Computed values

crystal & symmetry & functional & remark & shortest bond length from Mn to its first coordination sphere [Å] & maximum first-shell bond length around manganese [Å] \\
\hline
thortveitite-type manganese pyrophosphate & - & LDA & - & 2.083 & 2.254 \\
monoclinic MnFe$_2$ & C2/m & PBEsol & doubtful & 2.430 & 2.457 \\
monoclinic Mn$_2$IrCo & C2/m & PBEsol & not the ground state & 2.373 & 2.647 \\